DFT results

Calculations on Fd-3m Bi2Ru2O7(100) on Fm-3m SrTe(100) with r2SCAN+rVV10 with HSE06 band edges (remark: this method failed a lab check: a barrier's change between two metals on one substrate) yield an electron injection barrier of 1.79 eV and a hole injection barrier of 0.41 eV.
Calculations on hafnium monosilicide deposited on silicon (110), with Ge segregation with r2SCAN with HSE06 band edges (remark: this method failed its lab check) yield an electron injection barrier of 0.35 eV and a hole injection barrier of 0.77 eV.
With r2SCAN with HSE06 band edges, we obtain for OsO2 on 3C-SiC(001) (remark: this method failed its lab check) an electron injection barrier of 0.65 eV and a hole injection barrier of 1.57 eV.
Calculations on titanium (0001) (P63/mmc)/yttrium oxyfluoride (0001) (R-3m) with r2SCAN+rVV10 with HSE06 band edges (remark: this method failed a lab check: a barrier's change between two metals on one substrate) yield an electron injection barrier of 1.72 eV and a hole injection barrier of 4.94 eV.